Simulation summary

formula	system	method	partial charge of the reacting W atom at the transition state from Bader analysis [e]	partial charge of the reacting Hf atom at the transition state from Bader analysis [e]	partial charge of the reacting Cl atom at the transition state from Bader analysis [e]
clean W(110) surface	reaction HfCl4 → HfCl3* + Cl* at a full inhibitor layer of N,N-dimethylaniline (bound by PhNMe2 → C8H10N* + ½ H2; 2.0 per nm²), 1.48 nm² supercell	r2SCAN+rVV10	0.19	2.33	-0.69